Calculated properties

DFT-LDA run on NbSeTe [P6̄m2], +1.5% shear strain between [11-20] and [0001] finished: electronic density of states near the Fermi level (within about 0.2 eV) = 1.065 states/eV per atom
DFT-LDA run on MgAl [R3̄m], -3% uniaxial strain along [1-100] finished: electronic density of states near the Fermi level (within about 0.2 eV) = 0.420 states/eV per atom, Fermi-surface average of v_F = 11.46 10⁵ m/s, strain energy per atom = 4.605 meV atom⁻¹, uniaxial stress (+ tensile, − compressive) = -2.556 GPa